First-principles data

Q: What does r2SCAN give for Cu15InAl4 [P4/mmm]?
A: The formation energy is -0.14 eV per atom.